Simulation summary

[r2SCAN on HSE06 geometries] cubic GaAs, platinum-on-gallium substitution, charge +1, spin 1, about Cs symmetry, nucleus: As with 4 Ga at 2.45 to 2.46 Å, 6.18 Å from the atom with the most spin (remark: the ground state is unsure; sensitive to the k-mesh; the isotropic part lacks core polarization; in a test radical the isotropic part was over 25% off the all-electron value): A_iso(⁷⁵As) = 22.0 MHz, ⁷⁵As dipolar hyperfine coupling A_dip (A∥ = A_iso + 2A_dip) = 4.39 MHz